- alpha-quartz silicon dioxide, Si-site Nb (Nb_Si), charge 0, spin 1/2, about C2 symmetry, nucleus: O with 2 Si at 1.62 Å, 3.49 Å from the atom with the most spin, mean of 2 alike: r2SCAN on HSE06 geometries (remark: in a test radical the isotropic part was over 25% off the all-electron value) ¹⁷O isotropic hyperfine coupling constant -2.91 MHz, anisotropic part b of the ¹⁷O hyperfine interaction (A∥ = a_iso + 2b) -0.40 MHz